Computed values

Calculations on Tm2CuO4 (space group Cmce) with r²SCAN (remark: 4f moments left out) yield a net magnetic moment μ of 0.00 μB/atom.
Calculations on silver hexachlororhenate (space group R-3, rhombohedral) with r2SCAN+rVV10 yield a ρ of 5.04 g/cm3, an energy relative to competing phases of -38 meV/atom and a cohesive energy of the solid of 3.30 eV per atom.
Calculations on Lu$_5$NiPb$_3$ (space group P6$_3$/mcm, hexagonal) with r²SCAN yield a net magnetic moment μ of 0.00 μB/atom.
With r2SCAN+rVV10, we obtain for CsInBr$_4$ (space group Cmc2$_1$, orthorhombic) a formation energy per atom of -1.35 eV per atom.